Simulation summary

compound; system; theory; remark; E_act (adsorbed reactants → TS) [eV]; TS energy relative to isolated reactants [eV]; energy barrier for the reverse reaction [eV]
α-cristobalite SiO2(101) at 4.9 Si-CH3 groups/nm²; etch step (*O)3Si(CH3) + HCl(g) → (*O)2SiCl(CH3) + *OH (HCl breaking the Si-O back bond), periodic slab with a lateral area of 1.63 nm²; HSE06-D3(BJ)//r2SCAN+rVV10; r2SCAN+rVV10 missed its lab check on barriers; 1.62; 1.28; 0.62